H interstitial in low-density amorphous InGaZnO4 (5.24 g/cm³) (sample #8, 168 atoms) was studied in HISS + transition-state theory with r2SCAN prefactors (remark: a learned potential made the glass; the activation energy is too high, to judge by measurements), where its log10 D (cm²/s) at 100 °C, q = +1 equals -24.3, its log10 D (cm²/s) at 200 °C, q = +1 equals -19.5, its log10 D (cm²/s) at 300 °C, q = +1 equals -16.3 and its log10 D (cm²/s) at 400 °C, q = +1 equals -14.2.